First-principles data

According to PBE+U, GdAsP2 (space group #12) has an a of 11.01 angstrom, a cell length b of 7.470 angstrom, a unit cell dimension c of 8.064 angstrom and a β (conventional cell) of 101.0 °. According to DFT (PBEsol), beta-manganese dioxide (+2.4% equibiaxial strain in (001)) has an a of 4.476 angstrom, a unit cell dimension c of 2.784 angstrom, a ρ of 5.178 g/cc, an avg. NN distance rNN of 1.869 angstrom, a shortest bond length from O to its first coordination sphere of 1.869 angstrom and a distance from O to its farthest first-shell neighbor of 1.918 angstrom. Experimentally, unstrained MnO2 (polianite, P42/mnm) has a = 4.44 Å. Experimentally, unstrained MnO2 (pyrolusite, P42/mnm) has a density of 5.06 g/cm³ (from specific gravity).